Ga6PAs4Sb (P3m1) / HSE06 hybrid DFT / calculated minimum direct energy gap: 0.388 eV
NaZnSb (P63/mmc) / PET-MAD-S 1.6 (machine-learned potential) / bulk modulus B: 33 GPa
tetragonal TiPtAl<sub>5</sub> (P4/mmm, No. 123) / SevenNet-0 (machine-learned potential) (remark: without LO-TO splitting) / ω<sub>max</sub>(Γ): 290 cm⁻¹
SrZrAsPO8 (Cm) / DFT (PBEsol) (remark: doubtful) / hole conductivity effective mass (directional harmonic mean): 4.696 m_e